DFT results

[DFT-PBEsol] Ti-Sn compound Ti3Sn (Cmcm): density of states within about 0.2 eV of the Fermi energy = 0.954 states/eV per atom
[r2SCAN+D3(BJ)-ATM] ordered ZrIn0.5Al0.5 (I-4m2), (100) surface plane, film thickness 8.3 Å: density of states within about 0.2 eV of the Fermi energy = 0.751 states/eV per atom
[DFT-HSE06] Pt-Cu-Ga compound Pt2CuGa (I4/mmm), (100) surface plane, film thickness 6.0 Å: density of states within about 0.2 eV of the Fermi energy = 0.256 states/eV per atom
[vdW-DF3-opt2] Ni-In compound Ni3In4 (C2/m): density of states within about 0.2 eV of the Fermi energy = 0.533 states/eV per atom
[OFR2] Ru-Ni-Al compound RuNi4Al5 (P4/mmm): density of states within about 0.2 eV of the Fermi energy = 0.477 states/eV per atom
[TM] yttrium palladium arsenide YPdAs2 (P4/nmm), (100) surface plane, film thickness 12.0 Å: density of states within about 0.2 eV of the Fermi energy = 0.557 states/eV per atom
[r2SCAN+SOC] Rh-Pt compound RhPt3 (Pm-3m): density of states within about 0.2 eV of the Fermi energy = 1.565 states/eV per atom, average Fermi velocity = 3.247 10⁵ m/s
[optB88-vdW] hafnium tantalum carbide HfTaC2 (P4/nmm), (001) surface plane, film thickness 9.0 Å: density of states within about 0.2 eV of the Fermi energy = 0.278 states/eV per atom